Calculated properties

With HSE06 hybrid DFT, we obtain for a neutral Ag_Zr center (site 2 of 5) in AgAl3Zr12 [P4/mmm, #123] (supercell size: 32 atoms) a density of electronic states g(E) within roughly 0.4 eV on either side of the Fermi level of 0.717 states/eV per atom.